Simulation summary

We ran r²SCAN on La4Zn5P [Immm] and found that its formation energy from the elements is -0.57 eV per atom.

We ran r²SCAN+rVV10 on Ga2Se2Te [No. 9] and found that its formation energy from the elements is -0.56 eV per atom.

We ran r²SCAN on Hf2Ni3V5 [No. 51] and found that its formation energy from the elements is -0.23 eV per atom.

We ran r²SCAN+rVV10 on cubic OSZr and found that its formation energy from the elements is -2.84 eV per atom.

When InN5Zr3 [No. 63] is calculated with r²SCAN, the formation energy from the elements is -1.34 eV per atom.

When SrMgF4 [Cmc21] is calculated with r²SCAN, the formation energy from the elements is -4.02 eV per atom.

When Al2Os [No. 139] is calculated with r²SCAN, the formation energy from the elements is -0.64 eV per atom.

We ran r²SCAN on Ba3La2Sb4 [P212121] and found that its formation energy from the elements is -1.39 eV per atom.

We ran r²SCAN+U on B2Fe2LiNi2O10Sc [No. 55] and found that its formation energy from the elements is -2.21 eV per atom.

We ran PBE0 on SrHf(BO3)2 [R3] and found that its formation energy from the elements is -3.09 eV per atom.

When Ge4Li8Mn3O15 [No. 8] is calculated with r²SCAN+U, the formation energy from the elements is -2.14 eV per atom.

When SrLa2MnO6 [P21/m] is calculated with r²SCAN+U, the formation energy from the elements is -3.12 eV per atom.